According to ωB97X-D3(BJ), the ligand redistribution NbBr5(g) + Al(CH3)2Cl(g) → NbBr4Cl(g) + Al(CH3)2Br(g) has a Nb–Cl internuclear separation for the new bond in the first-listed product of 2.30 Å, a Mayer bond order between the newly bonded Nb and Cl atoms in the first product of 1.14, a Hirshfeld atomic charge of niobium in product 1 of 0.63 e, a length of the newly formed Al–Br bond in the second product of 2.27 Å, a BO_Mayer(Al–Br) of the new bond in product 2 of 1.12 and a Hirshfeld charge of the aluminum atom in the second product of 0.55 e.

At the ωB97X-D3(BJ) level, the formation of Nb(SiH2Cl)Cl4 from NbCl5 and SiH2 via gas-phase insertion shows a r(Nb–Cl) of the reacting bond in the first reactant of 2.30 Å, a Nb-Cl Mayer BO (reacting bond, reactant 1) of 1.13 and a Hirshfeld atomic charge on niobium in reactant 1 of 0.74 e.

At the ωB97X-D3(BJ) level, the reactant complex of the gas-phase protolysis NbCl5 + HN(CH3)2 → Nb(N(CH3)2)Cl4 + HCl (singlet) shows a niobium–chlorine distance for the bond that the reaction cleaves of 2.33 Å, a MBO of the Nb–Cl bond that breaks in the reaction of 1.08, a hydrogen–nitrogen distance for the bond that the reaction cleaves of 1.02 Å, a MBO of the H–N bond that breaks in the reaction of 0.94, a Nb-N bond distance (bond that forms during the reaction) of 2.38 Å and a Nb-N MBO (bond formed on reaction) of 0.40.